Crystal  Space group  Functional  Mixing energy relative to Zr3Ni4Bi2Sb2 and Zr3Ni4As2Sb2 in the I-42m structure [meV/atom]
Zr3Ni4BiAsSb2  I222, orthorhombic  hybrid DFT (HSE06)  11.04